Computed values

[harmonic transition-state theory on r²SCAN+rVV10//rev-vdW-DF2] the reaction Ru(C2H5)Cp(CO)* → RuCp(CO)* + C2H5* on Ru(10-15) (remark: the same calculation in rev-vdW-DF2 missed its lab check on barriers; the barrier may be far too high, as the path may not begin at the reactant's lowest pose): log10 kf(200 °C) in s⁻¹ = 5.7, log10 kf(300 °C) in s⁻¹ = 7.1, log10 kf(400 °C) in s⁻¹ = 8.1, log10 kb (s⁻¹ per site, unit coverages) at 300 °C = 0.4
[harmonic transition-state theory on rev-vdW-DF2] CH3NH* → CH3N* + H* on Mo(111) (remark: this method missed its lab check on barriers): log10 kf(200 °C) in s⁻¹ = 5.2, log10 kf(300 °C) in s⁻¹ = 6.7, log10 kf(400 °C) in s⁻¹ = 7.7, log10 kb (s⁻¹ per site, unit coverages) at 300 °C = 2.4